Compound, Symmetry, System, Theory, Result
In₄PAsSb₂, "Pmm2, no. 25", (001) plane strained biaxially by -0.5%, optPBE-vdW, "E_strained − E_unstrained 0.311 meV per atom; average in-plane normal stress (+ tensile, − compressive) -0.303 GPa"
MgBi₄O₈, "P-1, no. 2", (001) plane strained biaxially by +2%, DFT-r2SCAN, "E_strained − E_unstrained 6.110 meV per atom; average in-plane normal stress (+ tensile, − compressive) 3.099 GPa"
MoSiGe, "P3₂12, no. 153", (0001) plane strained biaxially by +0.75%, DFT-r2SCAN, "E_strained − E_unstrained 1.808 meV per atom; average in-plane normal stress (+ tensile, − compressive) 2.682 GPa"
niobium(II) oxide, "Pm-3m, no. 221", uniaxially strained by -0.5% along [111], PET-OMat-S (machine-learned potential), E_strained − E_unstrained 0.250 meV per atom; stress along the uniaxial loading direction (positive for tension) -1.283 GPa
In3Al2P3As2, Imm2, -1% biaxial strain in the (001) plane, WC, "E_strained − E_unstrained 1.486 meV per atom; average in-plane normal stress (+ tensile, − compressive) -0.970 GPa"
rock salt potassium fluoride, -, (111) plane strained biaxially by -0.8%, SCAN, "E_strained − E_unstrained 0.547 meV per atom; average in-plane normal stress (+ tensile, − compressive) -0.438 GPa"
rutile GeO2, P42/mnm, -2% uniaxial strain along [001], rigid-ion Morse (force field), E_strained − E_unstrained 5.792 meV per atom; stress along the uniaxial loading direction (positive for tension) -10.03 GPa
GaAl₄N₅, "I4/m, no. 87", "under uniaxial strain of +1.5% in the [001] direction, other dimensions fixed", PET-OMAD-S (machine-learned potential), E_strained − E_unstrained 2.444 meV per atom; stress along the uniaxial loading direction (positive for tension) 5.859 GPa